Simulation summary

FeCoGa2 (I4/mmm) by r²SCAN → ⟨μ_spin(Co)⟩ including induced moments 0.68 μB
V₆CrAl₂ (P3̄m1) by r²SCAN → ⟨μ_spin(Cr)⟩ including induced moments 1.31 μB
Sr₂La₆Cu₇FeO₂₀ (Pm) by r²SCAN → ⟨μ_spin(Fe)⟩ including induced moments 4.59 μB
Zr₄FeAl (P4/mcc) by r²SCAN → ⟨μ_spin(Fe)⟩ including induced moments 1.13 μB
La₂CoZnC (P4/mmm) by r²SCAN → ⟨μ_spin(Co)⟩ including induced moments 1.25 μB
Hf3MnAl3Ge2 (P-62m) by r²SCAN (remark: The state that began with all its spins parallel has lost its moments, and lies 2.8 meV per spin above this order in r2SCAN, which is far less than parallel spins do in the model. So its spins don't follow the model, and none of these values can be relied on) → ⟨μ_spin(Mn)⟩ including induced moments 0.52 μB
Y₁₂Ni₆Zn (Im3̄) by r²SCAN → ⟨μ_spin(Y)⟩ including induced moments 0.12 μB, ⟨μ_spin(Ni)⟩ including induced moments 0.09 μB
Zr₂CoCuZn (P2₁/m) by r²SCAN (remark: The state that began with all its spins parallel has lost its moments, and lies 17 meV per spin above this order in r2SCAN, which is far less than parallel spins do in the model. So its spins don't follow the model, and none of these values can be relied on) → ⟨μ_spin(Co)⟩ including induced moments 0.59 μB